DFT results

Crystal; Space group; System; Theory; Remark; Result; experiment
MgCaRb2Sb2; P-4m2; uniaxial strain ε = -1% along [001]; HSE06; -; effective mass of electrons 0.17 m_e; -
SnAu2In2; P3m1; -; PBEsol+D3(BJ); doubtful; average DOS within approximately ±0.2 eV of the Fermi level 0.450 states/eV per atom; -
AlTa2C MAX phase; P63/mmc; -; PBEsol; -; "average DOS within approximately ±0.2 eV of the Fermi level 0.343 states/eV per atom; Hill-averaged shear modulus G_H 131.5 GPa; Hill Young's modulus E_H 325.6 GPa; elastic modulus C11 362.2 GPa; elastic modulus C12 123.3 GPa; elastic modulus C13 136.9 GPa"; shear modulus 121 GPa (211 MAX phase), Young's modulus 292 GPa (211 MAX phase)
C4H5N3O5; P-1; -3.6% biaxial strain in the (001) plane, other dimensions held; r2SCAN+D3(BJ); doubtful; m_h* (harmonic average over directions) 3.720 m_e; -
ScBaGeF; P4/nmm; lattice fixed to that of BaScSiF; HSE06; -; calculated E_g 1.39 eV; -
ZrAl2MgO6; P-3m1; -; r2SCAN; -; mean atomic volume 10.6 Å³/atom; -
MoTi4Se8; C2/m; -; PBEsol; -; mean atomic volume 19.7 Å³/atom; -
Ni5CdP; P4/mmm; -; LDA; -; average DOS within approximately ±0.2 eV of the Fermi level 0.746 states/eV per atom; -
Cd3Zn2SeTe4; Cm; -; r2SCAN; -; effective mass of electrons 0.10 m_e; -
C2H6Se6; P21/c; ε = -1.5% along [010], all other strain components zero; PET-OMAD-S+D3(BJ) (machine-learned potential); doubtful: it relaxed to a cell whose proportions differ from the given one's by over 8%; "strain energy E_s 0.330 meV atom⁻¹; uniaxial tensile stress (negative in compression) -0.461 GPa"; -
Ga3AuZr2; R-3m; +2.4% biaxial strain parallel to (11-20); r2SCAN; -; "average DOS within approximately ±0.2 eV of the Fermi level 0.506 states/eV per atom; average in-plane stress (tensile positive) 5.706 GPa"; -
RuNiCu; Imm2; +0.8% uniaxial strain along [010]; PET-OMAD-S (machine-learned potential); -; "strain energy E_s 0.311 meV atom⁻¹; uniaxial tensile stress (negative in compression) 1.046 GPa"; -